Computed values

bismuth tungsten oxide (Bi2WO6) in Pca2_1, #29, Cr replacing W by r2SCAN with HSE06 band edges => transition level below conduction band (-3/-4) 0.20 eV
Ag-Au-Ga compound Ag6Au2Ga in C2/m, #12, 197Au Mössbauer spectroscopy by r²SCAN => quadrupole splitting (Au) -0.30 mm/s, field gradient Vzz (Au) -2.81 ×10²¹ V/m², field gradient's asymmetry (Au) 0.12
Sr-Au-Zn-Sn compound SrAuZnSn2 in I-4m2, #119, 197Au Mössbauer spectroscopy by r²SCAN => quadrupole splitting (Au) -1.07 mm/s, field gradient Vzz (Au) -10.1 ×10²¹ V/m², field gradient's asymmetry (Au) 0.00
NaBa4B3N6 in Im-3m, #229, conduction electrons by HSE06 + SOC => Seebeck coefficient at 600 K (doping 1e+18 per cm³) -525 μV/K, Seebeck coefficient at 600 K (doping 1e+19 per cm³) -334 μV/K, Seebeck coefficient at 600 K (doping 1e+20 per cm³) -189 μV/K, Seebeck coefficient at 600 K (doping 1e+21 per cm³) -99 μV/K
La-Co-Ga compound La2CoGa2 in P-1, #2 by r²SCAN => energy of formation -0.44 eV/atom
TaP (001)/Pt (111) stack by r2SCAN+rVV10 (remark: the work of separation and contact potential missed their lab checks) => work of separation 4.32 J/m²
bismuth niobium oxide (Bi7Nb3O18) in P1, #1, interstitial O, at the defect's most favorable μ limit by r2SCAN with HSE06 band edges (remark: further charges may be stable) => formation energy with Fermi level in mid gap 0.86 eV
gold zinc germanide (Au6Zn8Ge) in R-3, #148, 197Au Mössbauer spectroscopy by r²SCAN => quadrupole splitting (Au) -0.69 mm/s, field gradient Vzz (Au) -6.02 ×10²¹ V/m², field gradient's asymmetry (Au) 0.70
Sc-Mg-Zr compound Sc2MgZr2 in P-3m1, #164 by r²SCAN => electrons outside the atoms per formula unit 0.05
thallium silver osmium chloride (TlAg2OsCl8) in P-1, #2, 189Os Mössbauer spectroscopy by r2SCAN+rVV10 => quadrupole coupling (Os) 4.28 mm/s, field gradient Vzz (Os) 6.00 ×10²¹ V/m², field gradient's asymmetry (Os) 0.58
titanium tin oxide (TiSn3O8) in Immm, #71, vanadium replacing Sn, Wyck. 2b, frac. coords. 0 0.5 0.5 by r2SCAN with HSE06 band edges => classical barrier to nonradiative capture (electron capture at charge +1) 0.28 eV
PdAuTe4 in C2/m by r2SCAN+rVV10 => field gradient Vzz (Au) -13.4 ×10²¹ V/m², field gradient's asymmetry (Au) 0.15
monoclinic La2Ti2O7, structure from r2SCAN relaxation by G₀W₀@r2SCAN, plus r2SCAN's shift by spin-orbit coupling => calculated least direct gap 4.62 eV; vs measured: band gap 3.8 eV (monoclinic perovskite)
rhombohedral Bi2Te3 in R-3m, electrons by HSE06 + SOC => Seebeck coefficient at 900 K (doping 1e+18 per cm³) 4 μV/K
rubidium chromium fluoride (Rb2CrF8) in C2/m, #12 by r²SCAN => site moments (Cr) 0.83 μB
Ba-Sr-Mg compound BaSr2Mg2 in Cmcm, #63 by r²SCAN => states at the Fermi level 0.64 per eV per atom
Y-Ir-In compound Y5Ir2In4 in Pbam, #55 by r²SCAN => field gradient Vzz (Ir) 29.9 ×10²¹ V/m², field gradient's asymmetry (Ir) 0.88, quadrupole coupling size (Ir) 590 MHz, highest NQR line (Ir) 331 MHz
Gd3Os2O10 in P-1 by r²SCAN => field gradient Vzz (Os) -17.5 ×10²¹ V/m², field gradient's asymmetry (Os) 0.64, quadrupole coupling size (Os) 363 MHz, highest NQR line (Os) 194 MHz
vertical BiTeBr/phosphorene heterostructure of monolayers by r2SCAN+rVV10 with HSE06 band edges (remark: unreliable, as it has next to no gap) => electron barrier from the lower sheet into the upper -1.814 eV
strontium zinc ruthenium oxide (Sr6ZnRu2O12) in C2/m, #12 by r2SCAN + SOC => orbital moments (spins along [1 0 0.64], Ru) -0.012 μB, orbital moments (spins along b, Ru) -0.012 μB
ordered SnTe0.25S0.75 in Pm, #6 by r2SCAN+rVV10 and r2SCAN => hole polaron mass 0.60 m_e
Cs2MnI6 in Fm-3m by r²SCAN => Curie temperature 132 K, spin wave stiffness 314 meV Å², exchange stiffness 1.1 pJ/m
Rh-Ir-Cu compound Rh6IrCu in P4/mmm, #123 by r²SCAN => field gradient Vzz (Ir) -1.26 ×10²¹ V/m², field gradient's asymmetry (Ir) 0.00, quadrupole coupling size (Ir) 24.9 MHz, highest NQR line (Ir) 12.4 MHz
La5Ir2Ag2 in Cmce, 193Ir Mössbauer spectrum by r²SCAN => quadrupole splitting (Ir) -1.60 mm/s, field gradient Vzz (Ir) -10.3 ×10²¹ V/m², field gradient's asymmetry (Ir) 0.20